DFT results

bilayer SnSe₂ (antiparallel, AbC AcB stacking), ε_biaxial = -2%, registry given bottom first, anions in caps by HSE06 on r2SCAN+rVV10 geometries (remark: not checked against measurements) => computed energy band gap 1.2 eV
rock-salt MgO supercell with 2 of its 16 Mg atoms replaced by Be, single quasirandom cell, (001) film, biaxial strain ε∥ = +1%, SG P1 by HSE06 on r2SCAN+rVV10 geometries (remark: not checked against measurements) => computed energy band gap 6.3 eV
GaN (wurtzite), Sc content 16.7% of cation sites, ε = +3% (biaxial), (0001) film, Ga₄₀Sc₈N₄₈ SQS supercell, collective wurtzite-to-wurtzite inversion via the layered-hexagonal geometry by HSE06 on r2SCAN+rVV10 geometries => computed energy band gap (at the transition state) 2.9 eV
180° domain wall on (010) in polar orthorhombic (Pca21) HfO₂, biaxially strained by -2% across the polar direction, tetragonal pattern kept, polar layers in register by r2SCAN+rVV10 (remark: not checked against measurements) => computed energy band gap (of a single domain, on the supercell's k-mesh) 5.0 eV, computed energy band gap (with the walls, on the supercell's k-mesh) 4.9 eV, ΔE_VBM relative to a single domain 0.13 eV, ΔEc relative to a single domain 0.02 eV
rock-salt MgO with 12 Be for Mg in 16 formula units, lowest arrangement found, stress-free, space group I4132 by HSE06 on r2SCAN+rVV10 geometries (remark: not checked against measurements; the rock-salt cell is probably only metastable; the structure is a saddle, not a minimum) => computed energy band gap 8.6 eV
Fe-doped tetragonal (P42/nmc) HfO₂ with Fe on 6.25% of cation sites and compensating vacancies on 1.56% of O sites, zero stress, one Hf₃₀Fe₂O₆₃ special quasirandom structure (SQS) by HSE06 (remark: not checked against measurements; the tetragonal cell is distorted, and is tetragonal only on average) => computed energy band gap (counting any defect levels) 4.1 eV
antipolar orthorhombic (Pbca) Hf₀.₅Zr₀.₅O₂ co-doped with 6.25 cat.% Ca and 12.5 cat.% Nb, zero stress, one Hf₁₃Zr₁₃Nb₄Ca₂O₆₄ special quasirandom structure (SQS) by PBEsol (remark: not checked against measurements) => computed energy band gap (counting any defect levels) 2.8 eV
Ge-substituted wurtzite GaN (cation-site fraction 6.25%) with compensating cation vacancies (cation-site fraction 2.08%), zero stress, single Ga₄₄Ge₃N₄₈ SQS, homogeneous polarization switching via the nonpolar h-BN-like phase by HSE06 on r2SCAN+rVV10 geometries => computed energy band gap (at the transition state) 2.5 eV
4L-MoS₂ (AbA CaC AcA CbC), stacking sequence read from the bottom up, capital letters denote anions by r2SCAN+rVV10 (remark: not checked against measurements) => computed energy band gap 1.1 eV
polar orthorhombic (Pca21) ZrO2 with Y on 12.5% of the cation sites and compensating vacancies on 3.12% of the O sites, with the dopants filling adjacent cation planes in turn, normal to the polar phase's a axis, stress-free, Zr28Y4O62 cell, uniform polarization reversal through the tetragonal structure by HSE06 on r2SCAN+rVV10 geometries (remark: the polar phase is strongly distorted; includes an atom's hop to another site) => computed energy band gap (at the transition state) 5.5 eV
(Ca, Ti)-codoped w-AlN with Ca on 8.33% and Ti on 8.33% of cation sites, (0001) film, +1% biaxial strain, one Al₄₀Ca₄Ti₄N₄₈ SQS by HSE06 on r2SCAN+rVV10 geometries (remark: this method missed its lab check) => computed energy band gap (counting any defect levels) 3.0 eV
AlN (wurtzite), In content 16.7% of cation sites, ε = -2% (biaxial), (0001) film, Al₄₀In₈N₄₈ SQS supercell, collective wurtzite-to-wurtzite inversion via the layered-hexagonal geometry by HSE06 on r2SCAN+rVV10 geometries => computed energy band gap (at the transition state) 3.9 eV